First-principles data

r²SCAN run on hexagonal titanium (space group P6/mmm) finished: unit-cell parameter a = 4.570 Å, length of lattice vector c = 2.825 Å, ρ = 4.667 g/cm^3, mean nearest-neighbour (NN) spacing = 2.701 Å, average nearest-neighbor distance around Ti (CN = 11) = 2.898 Å [expt.: a = 4.625, c = 2.813 Å (ω); Ti (P63/mmc): density 4.5 g/cm³ (wire)]
r²SCAN run on tetragonal CdBeSe2 (space group I-42d) finished: unit-cell parameter a = 5.737 Å, length of lattice vector c = 10.82 Å
r²SCAN run on Y6PdNi (space group Pmc21) finished: unit-cell parameter a = 9.765 Å, b lattice parameter = 6.466 Å, length of lattice vector c = 6.925 Å
r²SCAN run on BaScCuSe3 (space group Cmcm), Cl substituting for Se (4-fold site), 1 in 18 finished: unit-cell parameter a = 4.064 Å, b lattice parameter = 13.97 Å, length of lattice vector c = 10.22 Å, average distance from the dopant site to its 4 nearest neighbors = 2.831 Å, volume change per atom = 0.161 %
r²SCAN run on monoclinic Zn3CdO4 (space group Pm), Mg-for-Zn substitution (site 2 of 3), on 1 of 12 sublattice sites finished: unit-cell parameter a = 5.360 Å, b lattice parameter = 3.306 Å, length of lattice vector c = 5.828 Å, average distance from the dopant site to its 4 nearest neighbors = 1.955 Å, volume change per atom = -0.064 %
r²SCAN+D3(BJ) run on rhombohedral antimony telluride, Pd-for-Sb substitution, on 1 of 14 sublattice sites finished: unit-cell parameter a = 4.251 Å, length of lattice vector c = 30.52 Å, average distance from the dopant site to its 6 nearest neighbors = 2.808 Å, volume change per atom = -2.645 %
r²SCAN run on monoclinic SnHgAg2Se2Te2 (space group C2), Cu-for-Ag substitution, on 1 of 8 sublattice sites finished: unit-cell parameter a = 13.90 Å, b lattice parameter = 6.244 Å, length of lattice vector c = 6.235 Å, average distance from the dopant site to its 4 nearest neighbors = 2.507 Å, volume change per atom = -1.581 %
r²SCAN run on Ti7As2S2 (space group Imm2) finished: unit-cell parameter a = 3.359 Å, b lattice parameter = 12.97 Å, length of lattice vector c = 7.732 Å
r²SCAN run on tetragonal GaCuNiPd (space group I-4m2) finished: unit-cell parameter a = 3.851 Å, length of lattice vector c = 6.783 Å
r²SCAN run on Sc5ZrRh6 (space group C2/m), Pd substituting for Rh (next to 6 Sc and 2 Zr), 1 in 18 finished: unit-cell parameter a = 4.589 Å, b lattice parameter = 13.75 Å, length of lattice vector c = 6.413 Å, average distance from the dopant site to its 8 nearest neighbors = 2.826 Å, volume change per atom = 0.407 %
HSE06 run on monoclinic BiCuTlCl6 (space group C2) finished: unit-cell parameter a = 7.086 Å, b lattice parameter = 11.51 Å, length of lattice vector c = 7.112 Å, ρ = 3.964 g/cm^3, mean nearest-neighbour (NN) spacing = 2.499 Å, angle β between the conventional lattice vectors a and c = 94.86 degrees
r²SCAN run on La2CuZn4Al3 (space group P-4m2), Cd substituting for Al (4-fold site), 16.7% Cd finished: unit-cell parameter a = 4.360 Å, average distance from the dopant site to its 4 nearest neighbors = 2.609 Å, volume change per atom = 1.599 %
PBEsol run on rhombohedral Ni5PtCo (space group R3m) finished: unit-cell parameter a = 2.544 Å, length of lattice vector c = 42.45 Å, ρ = 11.47 g/cm^3, mean nearest-neighbour (NN) spacing = 2.454 Å, smallest interatomic separation = 2.432 Å
r²SCAN+D3(BJ) run on W2Mo3S10 (space group Cm) finished: unit-cell parameter a = 12.47 Å, b lattice parameter = 3.171 Å, length of lattice vector c = 14.22 Å, ρ = 6.039 g/cm^3, mean nearest-neighbour (NN) spacing = 2.400 Å, angle β between the conventional lattice vectors a and c = 107.2 degrees
PBEsol run on hexagonal FeSc6Te2 (space group P-62m), Mn-for-Fe substitution, 25% Mn-doped finished: unit-cell parameter a = 7.608 Å, length of lattice vector c = 3.751 Å, average distance from the dopant site to its 6 nearest neighbors = 2.593 Å, volume change per atom = 0.238 %
r²SCAN run on trigonal Cd3MgSe2Te2 (space group P3m1), S-for-Se substitution (site 1 of 4), on 1 of 12 sublattice sites finished: unit-cell parameter a = 4.459 Å, length of lattice vector c = 29.12 Å, average distance from the dopant site to its 4 nearest neighbors = 2.593 Å, volume change per atom = -0.511 %
HSE06 run on hexagonal lanthanum oxide (space group P-3m1), Se-for-O substitution (6-fold site), on 1 of 18 sublattice sites finished: unit-cell parameter a = 3.953 Å, length of lattice vector c = 6.320 Å, average distance from the dopant site to its 6 nearest neighbors = 2.952 Å, volume change per atom = 4.756 %
r²SCAN run on In4Al2N5As (space group Cm) finished: unit-cell parameter a = 13.38 Å, b lattice parameter = 3.436 Å, length of lattice vector c = 8.332 Å
r²SCAN run on triclinic Ga3In5As4Sb4 (space group P1) finished: unit-cell parameter a = 4.355 Å, b lattice parameter = 7.577 Å, length of lattice vector c = 14.94 Å
r²SCAN run on orthorhombic Ti5HfC2N4 (space group Pmm2) finished: unit-cell parameter a = 3.062 Å, b lattice parameter = 4.314 Å, length of lattice vector c = 9.189 Å
r²SCAN run on orthorhombic NbYN2 (space group Pnma) finished: unit-cell parameter a = 5.659 Å, b lattice parameter = 3.249 Å, length of lattice vector c = 10.96 Å
r²SCAN run on hexagonal Sc2AsSe (space group P63/mmc), W-for-Sc substitution, on 1 of 16 sublattice sites finished: unit-cell parameter a = 3.829 Å, length of lattice vector c = 12.80 Å, average distance from the dopant site to its 6 nearest neighbors = 2.691 Å, volume change per atom = -1.423 %
r²SCAN run on monoclinic InIrO4 (space group P2/c) finished: unit-cell parameter a = 4.607 Å, b lattice parameter = 5.752 Å, length of lattice vector c = 5.322 Å, ρ = 8.748 g/cm^3, mean nearest-neighbour (NN) spacing = 1.969 Å, angle β between the conventional lattice vectors a and c = 92.93 degrees
r²SCAN run on Sc3Pd2Al3Si (space group P31m), Au substituting for Pd, 1 in 12 finished: unit-cell parameter a = 7.103 Å, length of lattice vector c = 3.620 Å, average distance from the dopant site to its 9 nearest neighbors = 2.812 Å, volume change per atom = 0.274 %